First-principles data

We ran MACE-MPA-0 (machine-learned potential) on MgZn4Te5 (I-4m2) (remark: without LO-TO splitting) and found that its maximum zone-center phonon frequency (no LO-TO splitting) is 264 cm-1.
We ran GGA-PBEsol on orthorhombic Zr3PdPt2Zn3In3 (Imm2, no. 44) (20 GPa) (remark: without LO-TO splitting) and found that its maximum zone-center phonon frequency (no LO-TO splitting) is 252 cm-1.